At the SevenNet-l3i5 (machine-learned potential) level, Hf2MnCo [P4/mmm] (P4/mmm order with 67% unlike pairs) shows a total energy with respect to the P4/mmm configuration with 33% unlike-atom pairs of 23.29 meV/atom.